With r²SCAN shifted to the HSE06 gap, we obtain for Rb$_{2}$(PF$_{6}$)Cl in C2/m, No. 12 a direct absorption edge (α = 1 μm⁻¹) of 6.58 eV, a calculated energy difference ΔE (absorption onset minus band gap) of 0.21 eV, a direct absorption edge (α = 10 μm⁻¹) of 8.18 eV, a coefficient of direct absorption for 589 nm light of 0.00 per μm and a limiting efficiency of a 0.5-micrometre-thick solar cell based on the direct absorption spectrum of 0.0 %.

With r²SCAN shifted to the HSE06 gap + SOC, we obtain for FrNaF2 in P4/nmm a direct absorption edge (α = 1 μm⁻¹) of 7.12 eV, a calculated energy difference ΔE (absorption onset minus band gap) of 0.42 eV, a direct absorption edge (α = 10 μm⁻¹) of 8.01 eV, a coefficient of direct absorption for 589 nm light of 0.00 per μm and a limiting efficiency of a 0.5-micrometre-thick solar cell based on the direct absorption spectrum of 0.0 %.

With r²SCAN shifted to the HSE06 gap, we obtain for KLiZnS2 in I-4m2 a direct absorption edge (α = 1 μm⁻¹) of 3.76 eV, a calculated energy difference ΔE (absorption onset minus band gap) of 0.08 eV, a direct absorption edge (α = 10 μm⁻¹) of 4.45 eV, a coefficient of direct absorption for 589 nm light of 0.00 per μm and a limiting efficiency of a 0.5-micrometre-thick solar cell based on the direct absorption spectrum of 0.4 %.

With r²SCAN shifted to the HSE06 gap, we obtain for Rb$_{3}$In(OH)$_{6}$ in R$\bar{3}$c, No. 167 a direct absorption edge (α = 1 μm⁻¹) of 5.17 eV, a calculated energy difference ΔE (absorption onset minus band gap) of 0.30 eV, a direct absorption edge (α = 10 μm⁻¹) of 6.01 eV, a coefficient of direct absorption for 589 nm light of 0.00 per μm and a limiting efficiency of a 0.5-micrometre-thick solar cell based on the direct absorption spectrum of 0.0 %.